- amorphous InGaZnO4 of low density (4.75 g/cm³), Zn atom (bonded to 4 O; 2.82 Å from the defect) at an O vacancy holding one H (charge +1; as H on metal; the missing O was bonded to 1 Ga and 2 Zn; nearest metals Ga at 1.8 Å, Zn at 2.1 Å, Zn at 2.8 Å, In at 3.1 Å and Ga at 3.7 Å): r²SCAN (remark: not checked against measurements; a learned potential made the glass; without the cell's charged background, about 0.2 eV higher per unit of positive charge; with the core hole its sign may differ) initial-state Zn 1s core-level shift (CLS) from the mean Zn binding energy in the defect-free film -0.01 eV, initial-state zinc 1s core-electron binding energy minus that of the same atom without the defect 0.45 eV